Crystal, Space group, Theory, Result
WK3Br2Cl6, C2/m, r2SCAN+U+rVV10 shifted to the HSE06 gap, long-wavelength refractive index 1.90; high-frequency dielectric constant 3.60; n(589 nm) 1.85; optical birefringence (λ → ∞) 0.060; 589 nm birefringence 0.125; direct absorption onset at α = 1 μm⁻¹ 1.46 eV
Ir6TaSc5, Immm, r²SCAN, formation enthalpy -1.0 eV/atom